| formula | case | method | remark | log10 of the reactive uptake coefficient at 300 °C, excluding site blocking by the layer |
|---|---|---|---|---|
| the reaction Ru(CH2CHCH2)2(cod)* → Ru(CH2CHCH2)(cod)* + CH2CHCH2* on Ru(0001) precovered with 7.5 CO per nm² | 1.59 nm² cell, cod: 1,5-cyclooctadiene | harmonic transition-state theory on rev-vdW-DF2 | this method missed its lab check on clean surfaces' barriers; the barrier may be too high, as the path starts above the reactants' lowest state; the saddle has no imaginary mode on a rigid slab; a lower path may have been missed; any barrier to entering the layer is left out; the saddle is mainly another motion than the bond's breaking; may be too fast, as any rise to the separated fragments isn't counted | 0.0 |
| reaction Rh(acac)(cod)* → Rh(cod)* + acac* on Rh(111) precovered with 7.6 O per nm² | 1.57 nm² cell, acac: acetylacetonate, cod: 1,5-cyclooctadiene | harmonic transition-state theory on optB88-vdW//rev-vdW-DF2 | the same calculation in rev-vdW-DF2 missed its lab check on clean surfaces' barriers; the layer has a lower arrangement that the search missed; the layer rearranges into a higher form than its reference, and a lower one may exist; the search may have missed a lower arrangement of the layer; may be too fast, as any rise to the separated fragments isn't counted | 0.0 |
| the reaction Mo(CH2CHCH2)Cp(CO)2* → Mo(CH2CHCH)Cp(CO)2* + H* on Mo(110) precovered with 9.1 NH per nm² | 1.75 nm² cell | harmonic transition-state theory on RPBE//rev-vdW-DF2 | the layer has a lower arrangement that the search missed; the layer rearranges into a higher form than its reference, and a lower one may exist; may be too fast, as any rise to the separated fragments isn't counted | -21.4 |